(101)[010] symmetric tilt grain boundary in C11b WSi2, tension normal to the boundary at 0 K, lateral lattice fixed, 24-site bicrystal, minimum width 3.2 Å, boundary spacing 12 Å, 450 eV cutoff by RPBE (remark: not checked against measurements; usually a few % past an instability) -> maximum normal stress in a first-principles tensile test 34.8 GPa
interstitial O at the Σ5 (210)[001] symmetric tilt grain boundary in fcc Cu, one O atom per 0.14 nm² of GB area, tension normal to the GB at 0 K, lateral lattice parameters fixed, 30-site bicrystal, minimum width 3.6 Å, GB spacing 12 Å by r²SCAN (remark: not checked against measurements; a rearranged structure's, as it gave way in part first, so it may depend much on the loading steps; usually a few % past an instability) -> maximum normal stress in a first-principles tensile test 12.0 GPa
GaN (gallium nitride) in P63mc, WZ, [2-1-10] tension, other σij = 0 by r²SCAN (remark: this method missed its lab check) -> ideal tensile strength (first maximum of the true stress) 39.1 GPa, σ_ideal/E 0.129
Si in Fd-3m, ordered alloy with Ge on 1 of 8 Si sites, neutral Si7Ge cell of symmetry P-43m, in tension along [111], other stresses relaxed by r²SCAN (remark: not checked against measurements; earlier instabilities weren't tested) -> ideal tensile strength (first maximum of the true stress) 20.5 GPa, engineering tensile strain at peak stress 18.8 %, ideal tensile strength change (σ_alloy − σ_host)/σ_host -4.1 %
Rh in Fm-3m, pulled along [100] under a steady isostatic pressure of 8 GPa, otherwise free to deform, stress and strain zeroed after pressurization by RPBE (remark: not checked against measurements; in r2SCAN an instability sets in before the peak) -> ideal tensile strength (first maximum of the true stress) 38.6 GPa, engineering tensile strain at peak stress 32.5 %
TiSi2 (titanium silicide) in Fddd, C54 crystal, b axis shortest and c longest, stretched parallel to [010], all but the axial stress relaxed by RPBE (remark: the same calculation in r2SCAN missed its lab check) -> ideal tensile strength (first maximum of the true stress) 25.3 GPa
GaAs (gallium arsenide) in F-43m, ordered alloy with Al substituting for 1 of 4 Ga atoms, neutral Ga3AlAs4 supercell, space group P-43m, uniaxial tension along [111], all other stress components relaxed by HSE06 on r2SCAN geometries (remark: not checked against measurements; a rough estimate, from a coarse k-mesh; earlier instabilities weren't tested) -> ideal tensile strength (ITS) estimate at the critical strain from r2SCAN 13.5 GPa
LiTaO3 (lithium tantalum oxide) in R3c, LiNbO3-type phase, stretched in the [10-10] direction under uniaxial stress conditions by HSE06 on r2SCAN geometries (remark: the same calculation in r2SCAN missed its lab check) -> ideal tensile strength (ITS) estimate at the critical strain from r2SCAN 12.3 GPa
perfect crystal of CsCl-type IrAl, pulled normal to (111) at 0 K with the lateral lattice held and no shear, in its smallest cell, which allows no slip by RPBE (remark: not checked against measurements) -> maximum normal stress in a first-principles tensile test 30.7 GPa
InP in F-43m, under a constant hydrostatic pressure of 8 GPa, in tension along [100], other stresses relaxed, stress and strain counted from the hydrostatic state by PBEsol (remark: not checked against measurements; in r2SCAN an instability sets in before the peak) -> ideal tensile strength (first maximum of the true stress) 20.3 GPa, engineering tensile strain at peak stress 28.7 %
Ir in Fm-3m, under a constant hydrostatic tension of 2 GPa, in tension along [111], other stresses relaxed, stress and strain counted from the hydrostatic state by PBEsol (remark: not checked against measurements; in r2SCAN an instability sets in before the peak) -> ideal tensile strength (first maximum of the true stress) 50.4 GPa, engineering tensile strain at peak stress 17.5 %
Al2O3 (aluminum oxide) in R-3c, corundum lattice, stretched along [2-1-13] with full lateral and shear relaxation by PBEsol (remark: the same calculation in r2SCAN missed its lab check) -> ideal tensile strength (first maximum of the true stress) 26.1 GPa
AlN (aluminum nitride) in P63mc, ordered alloy with Sc substituting for 1 of 4 Al atoms, wurtzite phase, neutral Al3ScN4 cell with P3m1 symmetry, Sc ordered in complete (0001) layers, under uniaxial tensile stress along [0001] by RPBE (remark: not checked against measurements; earlier instabilities weren't tested) -> ideal tensile strength (first maximum of the true stress) 29.3 GPa, engineering tensile strain at peak stress 15 %, ideal tensile strength change (σ_alloy − σ_host)/σ_host -17.5 %
BN in F-43m, under [111] uniaxial tensile stress by RPBE (remark: the same calculation in r2SCAN missed its lab check) -> ideal tensile strength (first maximum of the true stress) 52.1 GPa
TiN (titanium nitride) in Fm-3m, under [110] uniaxial tensile stress by r²SCAN (remark: this method missed its lab check; in r2SCAN an instability sets in before the peak) -> ideal tensile strength (first maximum of the true stress) 55.6 GPa, σ_ideal/E 0.115
TaN (tantalum nitride) in P-6m2, WC structure, uniaxial tensile stress along [0001] superimposed on a constant 4 GPa hydrostatic pressure, stress and strain measured from the pressurized state by PBEsol (remark: not checked against measurements; in r2SCAN an instability sets in before the peak) -> ideal tensile strength (first maximum of the true stress) 123.4 GPa, engineering tensile strain at peak stress 32.5 %
Ta in Im-3m, under a constant hydrostatic tension of 2 GPa, in tension along [111], other stresses relaxed, stress and strain counted from the hydrostatic state by RPBE (remark: not checked against measurements; in r2SCAN an instability sets in before the peak) -> ideal tensile strength (first maximum of the true stress) 25.7 GPa, engineering tensile strain at peak stress 37.5 %
WSe2 (tungsten selenide) in P63/mmc, 2H, uniaxial tensile stress along [0001] by r2SCAN+rVV10 (remark: this method missed its lab check) -> ideal tensile strength (first maximum of the true stress) 1.71 GPa, σ_ideal/E 0.036
InSb (indium antimonide) in F-43m, under [100] uniaxial tensile stress by HSE06 on r2SCAN geometries (remark: the same calculation in r2SCAN missed its lab check) -> ideal tensile strength (ITS) estimate at the critical strain from r2SCAN 10.9 GPa
SiO2 in P3121, α-quartz structure, uniaxial tension along [2-1-10], all other stress components relaxed by r²SCAN (remark: this method missed its lab check; in r2SCAN an instability sets in before the peak; the crystal gives way abruptly) -> ideal tensile strength (first maximum of the true stress) 48.8 GPa
BAs in F-43m, under [100] uniaxial tensile stress by r²SCAN (remark: this method missed its lab check) -> ideal tensile strength (first maximum of the true stress) 52.5 GPa, σ_ideal/E 0.200
interstitial B at the Σ9 (114)[1-10] symmetric tilt grain boundary in bcc Mo, one B atom per 0.21 nm² of boundary, pulled along its normal at 0 K with the lateral lattice held, 36-site bicrystal 4.5 Å across at its narrowest with boundaries 14 Å apart by r²SCAN (remark: not checked against measurements; usually a few % past an instability) -> maximum normal stress in a first-principles tensile test 40.4 GPa
GaP (gallium phosphide) in F-43m, under [110] uniaxial tensile stress by PBEsol (remark: the same calculation in r2SCAN missed its lab check) -> ideal tensile strength (first maximum of the true stress) 15.5 GPa
Al in Fm-3m, pulled along [100] under a steady isostatic pressure of 8 GPa, otherwise free to deform, stress and strain zeroed after pressurization by r²SCAN (remark: not checked against measurements; in r2SCAN an instability sets in before the peak) -> ideal tensile strength (first maximum of the true stress) 23.3 GPa, engineering tensile strain at peak stress 35 %